Simulation summary

## Be<sub>5</sub>NbO<sub>6</sub> in #12
SevenNet-l3i5 (machine-learned potential) results
lowest ω<sub>opt</sub>(Γ) (< 0 if imaginary): -326.7 cm⁻¹

## ZrMo<sub>5</sub> in #123
PET-OMat-S (machine-learned potential) results
Voigt–Reuss–Hill shear modulus: 82.88 GPa
VRH-averaged elastic modulus E: 219.3 GPa
C<sub>11</sub>: 365.6 GPa
C<sub>12</sub>: 142.0 GPa
C<sub>13</sub>: 134.0 GPa
C<sub>33</sub>: 315.5 GPa